one Co atom adsorbed on the Cu(111) slab with an applied equibiaxial tensile strain of 1.5% by PBEsol (remark: not checked against measurements) → E_a for hopping along the fast-diffusion direction 0.055 eV
a single Ru adatom on Ni(100) by RPBE (remark: the same calculation in r2SCAN+rVV10 missed its lab check on barriers) → E_a for hopping along the fast-diffusion direction 0.848 eV, exchange diffusion barrier with a surface atom 0.998 eV
single Cu adatom on Ta-substituted Ru(0001) (Ta in 1/4 of the top layer) by PBEsol (remark: not checked against measurements; the added element's arrangement is assumed) → E_a for hopping along the fast-diffusion direction 0.358 eV
one adsorbed Ru atom on the bare (110) surface of RuAl by RPBE (remark: the same calculation in r2SCAN+rVV10 missed its lab check on barriers; functionals disagree on its spin) → E_a for hopping along the fast-diffusion direction 0.713 eV
isolated Fe adatom on Co(0001) by RPBE (remark: the same calculation in r2SCAN+rVV10 missed its lab check on barriers) → E_a for hopping along the fast-diffusion direction 0.132 eV
isolated Ir adatom on Ir(111) by r²SCAN+rVV10 (remark: this method missed its lab check on barriers) → E_a for hopping along the fast-diffusion direction 0.352 eV
one adsorbed Cu atom on the bare (10-10) surface of AlN by PBEsol (remark: the same calculation in r2SCAN+rVV10 missed its lab check on barriers) → E_a for hopping along the fast-diffusion direction 0.479 eV, second-lowest directional hopping barrier for surface diffusion 1.137 eV
a single Mo adatom on two layers of pseudomorphic Nb on Mo(110) by r²SCAN+rVV10 (remark: not checked against measurements; the added element's arrangement is assumed) → E_a for hopping along the fast-diffusion direction 0.275 eV
isolated O adatom on Ag(111) by RPBE (remark: the same calculation in r2SCAN+rVV10 missed its lab check on barriers) → E_a for hopping along the fast-diffusion direction 0.303 eV
isolated Ru adatom on V(110) by RPBE (remark: the same calculation in r2SCAN+rVV10 missed its lab check on barriers; the slab's magnetism may be an artefact) → E_a for hopping along the fast-diffusion direction 0.362 eV
a single Ta adatom on bare θ-TaN(0001), ending in Ta by r²SCAN+rVV10 (remark: this method missed its lab check on barriers; the program warned about an electronic state; the slab's magnetism may be an artefact) → E_a for hopping along the fast-diffusion direction 0.227 eV
lone platinum adatom on monolayer MoS2 by rev-vdW-DF2 (remark: the same calculation in r2SCAN+rVV10 missed its lab check on barriers) → E_a for hopping along the fast-diffusion direction 0.589 eV
single Mo adatom on Pb-substituted W(110) (Pb in 1/4 of the top layer) by RPBE (remark: not checked against measurements; the adatom is metastable, as it's lower once it enters or rearranges the surface; the added element's arrangement is assumed) → E_a for hopping along the fast-diffusion direction 1.688 eV, exchange diffusion barrier with a surface atom 1.487 eV
single adsorbed Rh atom on Rh(111) surface-alloyed with Ni to 25% of the top layer by RPBE (remark: not checked against measurements; the program warned about an electronic state; functionals disagree on its spin; the added element's arrangement is assumed) → E_a for hopping along the fast-diffusion direction 0.182 eV
lone Cl adatom on the bare (010) face of NiSi (space group No. 62 in the Pnma setting, b shortest) by r²SCAN+rVV10 (remark: this method missed its lab check on barriers; probably depends on the cell's size; the thin slab distorts; the surface is metastable, as it has a lower form) → E_a for hopping along the fast-diffusion direction 0.475 eV, second-lowest directional hopping barrier for surface diffusion 0.937 eV
one adsorbed Mo atom on the bare (110) surface of GaAs by rev-vdW-DF2 (remark: the same calculation in r2SCAN+rVV10 missed its lab check on barriers; the search for paths was incomplete; it may sink or react before it hops; a saddle lies slightly off the traced path; it lies within the top layers, so is no ordinary adatom; assumes that the spin changes freely along the path; functionals disagree on its spin) → E_a for hopping along the fast-diffusion direction 1.062 eV, second-lowest directional hopping barrier for surface diffusion 1.932 eV
one adsorbed Ta atom on the bare (100) surface of TaC by r²SCAN+rVV10 (remark: this method missed its lab check on barriers) → E_a for hopping along the fast-diffusion direction 0.305 eV
isolated Co adatom on Pd(100) by r²SCAN+rVV10 (remark: this method missed its lab check on barriers; the slab's magnetism may be an artefact) → E_a for hopping along the fast-diffusion direction 0.941 eV, exchange diffusion barrier with a surface atom 0.752 eV
a single Cu adatom on one layer of pseudomorphic W on Ta(110) by RPBE (remark: not checked against measurements; the added element's arrangement is assumed) → E_a for hopping along the fast-diffusion direction 0.290 eV
a single Cl adatom on monolayer WSe2 by rev-vdW-DF2 (remark: the same calculation in r2SCAN+rVV10 missed its lab check on barriers) → E_a for hopping along the fast-diffusion direction 0.053 eV